Relaxed structures from a DFT study of Na on Al's site at the threading edge (a-type) dislocation in AlN (P63mc)

They can include metastable forms and reference structures, such as a clean host or a free molecule. Learned potentials proposed many of the starting structures, and made any amorphous part.

The defect in the perfect supercell (Al335N336Na, charge +2, net moment 3.9 μB), relaxed in r2SCAN:
672
Lattice="17.088 -18.8346 0 20.1949 18.8346 0 0 0 9.9566" pbc="T T T"
Al 15.475 -14.289 0.014
Al 18.701 -14.288 0.014
Al 1.577 -0.98 0.014
Al 35.706 -0.98 0.014
Al 3.19 1.815 0.014
Al 34.093 1.814 0.013
N 15.53 -14.342 1.898
N 18.647 -14.342 1.898
N 21.753 -14.347 1.883
N 10.871 -11.657 1.882
N 13.975 -11.653 1.884
N 17.088 -11.655 1.883
N 20.201 -11.653 1.885
N 23.306 -11.657 1.883
N 9.319 -8.968 1.882
N 12.425 -8.965 1.882
N 15.534 -8.966 1.883
N 18.643 -8.966 1.883
N 21.752 -8.965 1.882
N 24.858 -8.967 1.882
N 7.767 -6.279 1.882
N 10.873 -6.276 1.882
N 13.981 -6.276 1.882
N 17.088 -6.276 1.882
N 20.196 -6.276 1.882
N 23.303 -6.276 1.882
N 26.409 -6.278 1.882
N 29.515 -6.28 1.882
N 6.215 -3.59 1.883
N 9.321 -3.587 1.882
N 12.428 -3.586 1.882
N 15.535 -3.586 1.882
N 18.642 -3.586 1.882
N 21.749 -3.586 1.882
N 24.855 -3.587 1.881
N 27.961 -3.588 1.881
N 31.067 -3.59 1.882
N 1.558 -0.906 1.898
N 4.664 -0.899 1.883
N 7.77 -0.897 1.883
N 10.876 -0.896 1.883
N 13.982 -0.896 1.883
N 17.088 -0.896 1.882
N 20.195 -0.896 1.882
N 23.301 -0.896 1.882
N 26.407 -0.897 1.881
N 29.513 -0.897 1.882
N 32.619 -0.899 1.882
N 35.725 -0.906 1.898
N 3.117 1.794 1.898
N 6.222 1.796 1.885
N 9.326 1.795 1.883
N 12.43 1.794 1.883
N 15.536 1.794 1.883
N 18.642 1.794 1.882
N 21.747 1.794 1.882
N 24.853 1.794 1.881
N 27.957 1.794 1.882
N 31.061 1.795 1.884
N 34.166 1.794 1.898
N 7.771 4.487 1.883
N 10.877 4.485 1.883
N 13.982 4.484 1.883
N 17.088 4.484 1.882
N 20.194 4.484 1.882
N 23.3 4.484 1.882
N 26.406 4.485 1.881
N 29.512 4.486 1.882
N 32.618 4.487 1.883
N 9.323 7.176 1.883
N 12.429 7.175 1.882
N 15.535 7.174 1.882
N 18.641 7.173 1.882
N 21.748 7.173 1.882
N 24.854 7.174 1.881
N 27.96 7.175 1.881
N 10.875 9.866 1.882
N 13.981 9.863 1.882
N 17.088 9.863 1.882
N 20.195 9.863 1.882
N 23.301 9.863 1.882
N 26.408 9.864 1.882
N 15.533 12.551 1.882
N 18.641 12.552 1.883
N 21.748 12.552 1.883
N 24.856 12.552 1.882
N 17.085 15.238 1.884
N 20.195 15.242 1.883
N 23.304 15.239 1.885
N 17.088 -17.041 2.119
Al 13.969 -15.24 2.483
Al 17.088 -15.213 2.507
Al 20.207 -15.24 2.483
Al 12.421 -12.55 2.474
Al 15.53 -12.535 2.479
Al 18.646 -12.535 2.479
Al 21.756 -12.55 2.475
Al 10.871 -9.862 2.472
Al 13.978 -9.855 2.474
Al 17.088 -9.855 2.473
Al 20.199 -9.855 2.474
Al 23.305 -9.861 2.472
Al 26.411 -9.865 2.471
Al 9.321 -7.174 2.471
Al 12.426 -7.171 2.471
Al 15.534 -7.17 2.471
Al 18.642 -7.17 2.471
Al 21.75 -7.17 2.471
Al 24.856 -7.173 2.471
Al 27.962 -7.176 2.471
Al 4.667 -4.493 2.474
Al 7.771 -4.487 2.472
Al 10.875 -4.483 2.471
Al 13.982 -4.482 2.471
Al 17.089 -4.482 2.471
Al 20.196 -4.482 2.471
Al 23.302 -4.483 2.47
Al 26.408 -4.485 2.47
Al 29.512 -4.488 2.471
Al 3.123 -1.809 2.479
Al 6.223 -1.798 2.473
Al 9.325 -1.795 2.472
Al 12.43 -1.793 2.471
Al 15.535 -1.793 2.471
Al 18.642 -1.793 2.471
Al 21.748 -1.793 2.47
Al 24.854 -1.794 2.47
Al 27.958 -1.795 2.471
Al 31.06 -1.799 2.472
Al 34.16 -1.809 2.478
Al 1.583 0.88 2.507
Al 4.681 0.89 2.479
Al 7.778 0.895 2.474
Al 10.879 0.897 2.472
Al 13.983 0.897 2.471
Al 17.089 0.897 2.471
Al 20.195 0.897 2.47
Al 23.3 0.897 2.47
Al 26.404 0.896 2.471
Al 29.505 0.895 2.473
Al 32.602 0.89 2.478
Al 35.7 0.88 2.506
Al 6.223 3.591 2.475
Al 9.326 3.589 2.473
Al 12.43 3.588 2.471
Al 15.536 3.587 2.471
Al 18.642 3.587 2.47
Al 21.748 3.587 2.47
Al 24.853 3.588 2.47
Al 27.957 3.588 2.471
Al 31.06 3.59 2.474
Al 7.772 6.281 2.473
Al 10.876 6.279 2.472
Al 13.982 6.278 2.471
Al 17.088 6.277 2.471
Al 20.195 6.277 2.47
Al 23.301 6.277 2.47
Al 26.407 6.278 2.471
Al 29.511 6.28 2.472
Al 12.428 8.968 2.471
Al 15.534 8.967 2.471
Al 18.641 8.966 2.471
Al 21.748 8.966 2.471
Al 24.855 8.967 2.471
Al 27.961 8.969 2.471
Al 13.979 11.655 2.471
Al 17.086 11.654 2.472
Al 20.195 11.654 2.472
Al 23.303 11.655 2.472
Al 26.411 11.656 2.471
Al 15.528 14.341 2.473
Al 18.639 14.34 2.475
Al 21.75 14.341 2.475
Al 20.195 17.027 2.483
N 13.973 -15.243 4.373
N 17.088 -15.23 4.414
N 20.203 -15.242 4.374
N 12.425 -12.554 4.373
N 21.751 -12.553 4.374
N 15.532 -12.544 4.373
N 18.645 -12.544 4.373
N 10.873 -9.864 4.371
N 13.979 -9.859 4.372
N 17.088 -9.861 4.373
N 20.197 -9.859 4.372
N 23.303 -9.863 4.372
N 26.409 -9.865 4.371
N 9.321 -7.175 4.371
N 12.427 -7.172 4.371
N 15.535 -7.172 4.371
N 18.642 -7.172 4.371
N 21.749 -7.171 4.371
N 24.855 -7.174 4.371
N 27.961 -7.176 4.371
N 4.664 -4.489 4.372
N 7.77 -4.486 4.371
N 10.875 -4.483 4.371
N 13.982 -4.483 4.371
N 17.088 -4.482 4.371
N 20.195 -4.482 4.371
N 23.302 -4.483 4.371
N 26.407 -4.484 4.371
N 29.513 -4.486 4.371
N 3.116 -1.802 4.373
N 6.218 -1.796 4.373
N 9.323 -1.794 4.372
N 12.429 -1.793 4.372
N 15.535 -1.793 4.372
N 18.642 -1.793 4.371
N 21.748 -1.793 4.371
N 24.854 -1.793 4.371
N 27.959 -1.795 4.371
N 31.065 -1.796 4.372
N 34.167 -1.802 4.373
N 1.568 0.889 4.414
N 4.672 0.894 4.374
N 7.774 0.896 4.373
N 10.878 0.897 4.372
N 13.983 0.897 4.372
N 17.089 0.897 4.372
N 20.195 0.897 4.371
N 23.3 0.897 4.371
N 26.405 0.896 4.37
N 29.509 0.896 4.372
N 32.611 0.893 4.373
N 35.715 0.888 4.414
N 6.218 3.589 4.374
N 9.324 3.588 4.372
N 12.429 3.587 4.372
N 15.535 3.587 4.372
N 18.642 3.587 4.371
N 21.748 3.587 4.371
N 24.854 3.587 4.371
N 27.96 3.588 4.371
N 31.065 3.588 4.373
N 7.769 6.279 4.372
N 10.875 6.278 4.372
N 13.981 6.277 4.372
N 17.088 6.277 4.371
N 20.195 6.277 4.371
N 23.301 6.277 4.371
N 26.408 6.278 4.371
N 29.514 6.279 4.371
N 12.427 8.968 4.371
N 15.534 8.967 4.371
N 18.641 8.967 4.371
N 21.748 8.967 4.371
N 24.855 8.967 4.371
N 27.962 8.968 4.371
N 13.979 11.657 4.371
N 17.087 11.656 4.371
N 20.195 11.657 4.372
N 23.303 11.657 4.371
N 26.411 11.657 4.371
N 15.53 14.345 4.372
N 18.64 14.346 4.373
N 21.749 14.346 4.373
N 20.195 17.032 4.374
Al 17.088 -17.041 4.953
Al 15.515 -14.331 4.958
Al 18.661 -14.331 4.959
Al 21.761 -14.343 4.966
Al 10.869 -11.655 4.961
Al 23.308 -11.655 4.962
Al 13.973 -11.648 4.962
Al 17.088 -11.649 4.964
Al 20.203 -11.648 4.962
Al 9.319 -8.967 4.96
Al 12.424 -8.963 4.96
Al 15.534 -8.962 4.961
Al 18.643 -8.962 4.961
Al 21.752 -8.963 4.961
Al 24.858 -8.967 4.96
Al 7.769 -6.279 4.96
Al 10.874 -6.276 4.96
Al 13.981 -6.275 4.96
Al 17.088 -6.275 4.96
Al 20.196 -6.275 4.96
Al 23.303 -6.276 4.96
Al 26.409 -6.278 4.96
Al 29.514 -6.28 4.96
Al 6.218 -3.591 4.961
Al 9.323 -3.588 4.96
Al 12.429 -3.587 4.96
Al 15.535 -3.586 4.96
Al 18.642 -3.586 4.96
Al 21.749 -3.587 4.959
Al 24.855 -3.587 4.959
Al 27.96 -3.589 4.96
Al 31.065 -3.592 4.961
Al 1.56 -0.924 4.958
Al 4.669 -0.902 4.964
Al 7.773 -0.898 4.962
Al 10.877 -0.897 4.961
Al 13.983 -0.897 4.96
Al 17.089 -0.896 4.96
Al 20.195 -0.897 4.96
Al 23.301 -0.897 4.959
Al 26.406 -0.897 4.96
Al 29.51 -0.899 4.96
Al 32.614 -0.902 4.964
Al 35.723 -0.924 4.958
Al 3.133 1.801 4.958
Al 6.227 1.795 4.963
Al 9.328 1.794 4.961
Al 12.431 1.794 4.96
Al 15.536 1.794 4.96
Al 18.642 1.794 4.96
Al 21.748 1.794 4.959
Al 24.853 1.794 4.959
Al 27.956 1.794 4.96
Al 31.056 1.795 4.962
Al 34.15 1.801 4.958
Al 7.774 4.487 4.962
Al 10.877 4.485 4.961
Al 13.982 4.484 4.96
Al 17.089 4.484 4.96
Al 20.195 4.484 4.96
Al 23.301 4.484 4.959
Al 26.406 4.485 4.96
Al 29.509 4.487 4.961
Al 32.611 4.492 4.965
Al 9.324 7.176 4.961
Al 12.429 7.175 4.96
Al 15.535 7.174 4.96
Al 18.642 7.174 4.96
Al 21.748 7.174 4.96
Al 24.855 7.174 4.96
Al 27.96 7.176 4.96
Al 10.875 9.866 4.96
Al 13.98 9.863 4.96
Al 17.088 9.862 4.96
Al 20.195 9.862 4.96
Al 23.302 9.863 4.96
Al 26.409 9.864 4.96
Al 15.532 12.55 4.96
Al 18.64 12.549 4.961
Al 21.749 12.549 4.961
Al 24.858 12.55 4.961
Al 17.082 15.234 4.962
Al 20.195 15.233 4.965
Al 23.307 15.234 4.962
N 34.153 1.804 6.85
N 17.088 -17.041 6.915
N 15.514 -14.336 6.85
N 18.662 -14.336 6.85
N 21.756 -14.346 6.866
N 10.87 -11.657 6.861
N 13.975 -11.652 6.861
N 17.088 -11.657 6.865
N 20.202 -11.651 6.861
N 23.307 -11.656 6.861
N 9.319 -8.968 6.86
N 12.424 -8.964 6.86
N 15.534 -8.966 6.861
N 18.643 -8.965 6.861
N 21.752 -8.964 6.86
N 24.858 -8.967 6.86
N 7.767 -6.279 6.86
N 10.873 -6.276 6.86
N 13.981 -6.276 6.86
N 17.088 -6.276 6.86
N 20.196 -6.276 6.86
N 23.303 -6.276 6.86
N 26.409 -6.278 6.86
N 29.515 -6.28 6.86
N 6.215 -3.589 6.861
N 9.321 -3.587 6.86
N 12.428 -3.586 6.86
N 15.535 -3.586 6.86
N 18.642 -3.586 6.86
N 21.749 -3.586 6.86
N 24.855 -3.587 6.86
N 27.961 -3.588 6.86
N 31.067 -3.59 6.86
N 1.556 -0.921 6.851
N 4.662 -0.898 6.865
N 7.77 -0.897 6.861
N 10.876 -0.896 6.861
N 13.982 -0.896 6.861
N 17.088 -0.896 6.861
N 20.195 -0.896 6.86
N 23.301 -0.896 6.86
N 26.407 -0.897 6.86
N 29.513 -0.898 6.86
N 32.621 -0.898 6.864
N 35.727 -0.922 6.85
N 3.129 1.804 6.851
N 6.224 1.796 6.861
N 9.326 1.795 6.861
N 12.431 1.794 6.861
N 15.536 1.794 6.861
N 18.642 1.794 6.861
N 21.747 1.794 6.86
N 24.852 1.794 6.86
N 27.957 1.794 6.86
N 31.059 1.795 6.86
N 7.773 4.487 6.862
N 10.877 4.485 6.861
N 13.983 4.484 6.861
N 17.088 4.484 6.861
N 20.195 4.484 6.86
N 23.3 4.484 6.86
N 26.406 4.485 6.86
N 29.511 4.486 6.86
N 32.615 4.488 6.865
N 9.324 7.176 6.861
N 12.429 7.175 6.861
N 15.535 7.173 6.86
N 18.641 7.173 6.86
N 21.748 7.173 6.86
N 24.854 7.174 6.86
N 27.96 7.175 6.86
N 10.875 9.866 6.86
N 13.981 9.863 6.86
N 17.088 9.862 6.86
N 20.195 9.862 6.86
N 23.301 9.863 6.86
N 26.408 9.864 6.86
N 15.533 12.551 6.86
N 18.641 12.55 6.861
N 21.749 12.551 6.861
N 24.856 12.551 6.86
N 17.085 15.237 6.861
N 20.195 15.238 6.866
N 23.305 15.237 6.861
Al 13.969 -15.24 7.449
Al 17.088 -15.205 7.379
Al 20.207 -15.24 7.449
Al 12.421 -12.548 7.449
Al 15.527 -12.539 7.448
Al 18.65 -12.538 7.448
Al 10.871 -9.861 7.449
Al 13.977 -9.855 7.449
Al 20.199 -9.855 7.449
Al 23.305 -9.861 7.45
Al 26.411 -9.865 7.449
Al 9.321 -7.174 7.449
Al 12.426 -7.17 7.449
Al 15.534 -7.17 7.449
Al 18.642 -7.17 7.449
Al 21.751 -7.17 7.449
Al 24.857 -7.173 7.449
Al 27.962 -7.176 7.449
Al 4.667 -4.493 7.449
Al 7.771 -4.486 7.449
Al 10.875 -4.483 7.449
Al 13.982 -4.482 7.449
Al 17.089 -4.482 7.449
Al 20.196 -4.482 7.449
Al 23.302 -4.483 7.449
Al 26.408 -4.485 7.449
Al 29.512 -4.487 7.449
Al 3.118 -1.81 7.448
Al 9.325 -1.795 7.45
Al 12.43 -1.793 7.449
Al 15.535 -1.793 7.449
Al 18.642 -1.793 7.449
Al 21.748 -1.793 7.449
Al 24.854 -1.794 7.448
Al 27.958 -1.796 7.449
Al 31.061 -1.799 7.45
Al 34.165 -1.81 7.447
Al 1.59 0.876 7.38
Al 4.68 0.895 7.448
Al 7.778 0.896 7.449
Al 10.879 0.897 7.45
Al 13.983 0.897 7.449
Al 17.089 0.897 7.449
Al 20.195 0.897 7.449
Al 23.3 0.897 7.448
Al 26.404 0.896 7.448
Al 29.505 0.895 7.448
Al 32.603 0.895 7.447
Al 35.693 0.876 7.38
Al 12.43 3.588 7.449
Al 15.536 3.587 7.449
Al 18.642 3.587 7.449
Al 21.748 3.587 7.449
Al 24.853 3.587 7.448
Al 27.957 3.588 7.449
Al 31.059 3.59 7.449
Al 7.772 6.281 7.45
Al 10.877 6.279 7.449
Al 13.982 6.278 7.449
Al 17.088 6.277 7.449
Al 20.195 6.277 7.449
Al 23.301 6.277 7.448
Al 26.407 6.278 7.449
Al 29.511 6.281 7.449
Al 12.428 8.968 7.449
Al 15.534 8.966 7.449
Al 18.641 8.966 7.449
Al 21.748 8.966 7.449
Al 24.855 8.967 7.449
Al 27.961 8.969 7.449
Al 13.979 11.655 7.449
Al 17.086 11.654 7.449
Al 20.195 11.653 7.449
Al 23.304 11.654 7.449
Al 26.411 11.656 7.449
Al 15.528 14.341 7.448
Al 18.638 14.339 7.45
Al 21.752 14.339 7.45
Al 20.195 17.026 7.449
Al 21.756 -12.548 7.45
Al 17.088 -9.856 7.451
Al 6.222 -1.798 7.451
Al 6.225 3.59 7.45
Al 9.327 3.588 7.45
N 17.088 -14.932 9.261
N 10.873 -9.863 9.349
N 13.977 -9.852 9.349
N 20.2 -9.852 9.349
N 26.409 -9.865 9.35
N 9.322 -7.175 9.349
N 12.427 -7.17 9.349
N 15.535 -7.169 9.349
N 18.642 -7.169 9.349
N 21.75 -7.169 9.349
N 24.855 -7.173 9.349
N 27.961 -7.176 9.349
N 4.669 -4.495 9.349
N 7.771 -4.487 9.349
N 10.876 -4.483 9.349
N 13.982 -4.482 9.349
N 17.088 -4.482 9.349
N 20.195 -4.482 9.349
N 23.302 -4.482 9.349
N 26.407 -4.485 9.349
N 29.511 -4.488 9.349
N 9.325 -1.795 9.35
N 12.43 -1.793 9.35
N 15.536 -1.793 9.35
N 18.642 -1.792 9.35
N 21.748 -1.793 9.349
N 24.853 -1.794 9.349
N 27.957 -1.796 9.349
N 31.06 -1.799 9.35
N 34.153 -1.825 9.35
N 1.827 0.739 9.261
N 35.457 0.739 9.261
N 7.781 0.895 9.35
N 10.88 0.896 9.35
N 13.984 0.897 9.35
N 17.089 0.897 9.35
N 20.194 0.897 9.35
N 23.299 0.897 9.349
N 26.403 0.896 9.348
N 29.502 0.894 9.348
N 32.584 0.892 9.35
N 15.535 3.587 9.35
N 18.641 3.587 9.35
N 21.747 3.587 9.349
N 24.853 3.587 9.349
N 27.958 3.587 9.349
N 10.876 6.278 9.35
N 13.982 6.277 9.35
N 17.088 6.277 9.35
N 20.195 6.277 9.349
N 23.301 6.277 9.349
N 26.407 6.278 9.349
N 29.513 6.279 9.349
N 12.427 8.967 9.349
N 15.534 8.967 9.349
N 18.641 8.966 9.349
N 21.748 8.967 9.349
N 24.856 8.967 9.349
N 27.962 8.968 9.349
N 13.977 11.655 9.349
N 17.086 11.655 9.35
N 20.195 11.655 9.35
N 23.303 11.655 9.35
N 26.412 11.655 9.349
N 15.525 14.339 9.349
N 13.976 -15.244 9.358
N 20.2 -15.244 9.358
N 12.423 -12.551 9.351
N 21.754 -12.55 9.351
N 15.519 -12.521 9.35
N 18.657 -12.521 9.35
N 17.088 -9.855 9.35
N 23.304 -9.862 9.35
N 3.13 -1.825 9.35
N 6.223 -1.799 9.35
N 4.699 0.893 9.35
N 6.222 3.589 9.352
N 9.325 3.588 9.35
N 12.43 3.587 9.35
N 31.062 3.589 9.351
N 7.771 6.28 9.35
N 18.639 14.342 9.351
N 21.751 14.342 9.351
N 20.195 17.034 9.358
Na 17.088 -17.04 9.838
Al 21.77 -14.337 9.942
Al 10.865 -11.653 9.94
Al 23.311 -11.653 9.94
Al 13.96 -11.633 9.944
Al 17.088 -11.639 9.941
Al 20.216 -11.633 9.944
Al 9.319 -8.967 9.938
Al 12.421 -8.959 9.939
Al 15.533 -8.959 9.939
Al 18.644 -8.959 9.94
Al 21.755 -8.959 9.94
Al 24.858 -8.966 9.939
Al 7.769 -6.28 9.938
Al 10.873 -6.275 9.938
Al 13.981 -6.274 9.938
Al 17.088 -6.274 9.938
Al 20.196 -6.274 9.938
Al 23.304 -6.275 9.938
Al 26.409 -6.278 9.938
Al 29.513 -6.281 9.938
Al 6.221 -3.594 9.94
Al 9.324 -3.588 9.939
Al 12.429 -3.587 9.938
Al 15.535 -3.586 9.938
Al 18.642 -3.586 9.938
Al 21.749 -3.586 9.938
Al 24.855 -3.587 9.938
Al 27.959 -3.589 9.938
Al 31.062 -3.594 9.939
Al 4.677 -0.906 9.941
Al 7.776 -0.9 9.94
Al 10.879 -0.897 9.939
Al 13.983 -0.897 9.938
Al 17.089 -0.896 9.938
Al 20.195 -0.896 9.938
Al 23.301 -0.897 9.938
Al 26.405 -0.897 9.938
Al 29.507 -0.9 9.939
Al 32.606 -0.907 9.941
Al 6.247 1.799 9.944
Al 9.333 1.795 9.94
Al 12.432 1.794 9.939
Al 15.536 1.794 9.938
Al 18.642 1.794 9.938
Al 21.747 1.794 9.938
Al 24.851 1.794 9.938
Al 27.95 1.795 9.939
Al 31.036 1.799 9.943
Al 7.778 4.489 9.941
Al 10.879 4.485 9.939
Al 13.983 4.484 9.938
Al 17.089 4.484 9.938
Al 20.195 4.484 9.938
Al 23.301 4.484 9.938
Al 26.405 4.485 9.938
Al 29.506 4.489 9.939
Al 32.601 4.497 9.941
Al 9.325 7.177 9.939
Al 12.429 7.174 9.938
Al 15.535 7.173 9.938
Al 18.642 7.173 9.938
Al 21.748 7.173 9.938
Al 24.854 7.174 9.938
Al 27.959 7.176 9.938
Al 10.875 9.865 9.938
Al 13.98 9.862 9.938
Al 17.087 9.861 9.938
Al 20.195 9.861 9.939
Al 23.302 9.861 9.938
Al 26.409 9.863 9.938
Al 15.53 12.545 9.939
Al 18.64 12.544 9.94
Al 21.749 12.545 9.94
Al 24.86 12.546 9.939
Al 17.076 15.215 9.944
Al 20.195 15.222 9.942
Al 23.314 15.215 9.944
